DFT results

HgZn(SCN)4 (I-4) / r2SCAN+SOC / r2SCAN band gap with spin-orbit coupling: 2.86 eV